Simulation summary

| Compound | System | Theory | Remark | Result |
|---|---|---|---|---|
| a free-standing (011) film of 3 cation layers cut from non-polar orthorhombic (Pbcn) ZrO2 | indexed on a 5.0 × 5.6 × 5.2 Å cell, bare | r2SCAN+rVV10 | not checked against measurements; the Pbcn crystal isn't quite a minimum; the film left that phase as it relaxed, and what it became depends on the search | ⟨M–O⟩ bond length of 2-coordinated surface O atoms 1.97 Å; average Bader charge of 2-fold coordinated surface O -1.25 e; ⟨M–O⟩ bond length of 3-coordinated surface O atoms 2.11 Å; average Bader charge of 3-fold coordinated surface O -1.32 e |
| free-standing (011) slab of polar orthorhombic (Pca21) Hf0.5Zr0.5O2 with 8 cation layers | polar axis c, Hf and Zr in alternate planes, in-plane lattice relaxed, with areas as cut, with 1 × (OH⁻ added on the positive face and H⁺ added on the negative face) per 37 Å² cell | r2SCAN+rVV10 | not checked against measurements | mean cation–O bond length for 2-coordinate O on the negatively polarized surface 2.04 Å; average Bader charge of 2-fold cation-coordinated oxygen at the negatively polarized surface -1.31 e; mean cation–O bond length for 3-coordinate O on the negatively polarized surface 2.11 Å; average Bader charge of 3-fold cation-coordinated oxygen at the negatively polarized surface -1.31 e; mean bond length ⟨d⟩ between OH and its 2 cation neighbours on the face with negative bound charge 2.20 Å; ⟨q_Bader⟩ for OH coordinated by 2 cations on the negative polar face -0.71 e |
| slab model of the orthorhombic Pbcn HfO2 (011) surface (free-standing, 8 cation layers) | indexed on a 4.9 × 5.7 × 5.2 Å cell, bare | r2SCAN+rVV10 | not checked against measurements | ⟨M–O⟩ bond length of 2-coordinated surface O atoms 1.97 Å; average Bader charge of 2-fold coordinated surface O -1.25 e; ⟨M–O⟩ bond length of 3-coordinated surface O atoms 2.06 Å; average Bader charge of 3-fold coordinated surface O -1.31 e |
| free-standing brookite TiO2(100) slab with 6 cation layers | indexed on a 9.2 × 5.4 × 5.1 Å cell, at +2% biaxial strain, bare | r2SCAN+rVV10 | not checked against measurements | ⟨M–O⟩ bond length of 2-coordinated surface O atoms 1.83 Å; average Bader charge of 2-fold coordinated surface O -1.06 e; ⟨M–O⟩ bond length of 3-coordinated surface O atoms 1.95 Å; average Bader charge of 3-fold coordinated surface O -1.17 e |